Within DFT (PBEsol), substitutional Al on the Hg site (site 1 of 2) in Mg2Hg2S3Se (space group No. 156) (25% Al) is found to have a calculated gap between the highest occupied and lowest unoccupied levels of 0.000 eV.
RuAlSc2 (space group No. 123) was studied in DFT (PBEsol), where its calculated VBM–CBM gap equals 0.00 eV.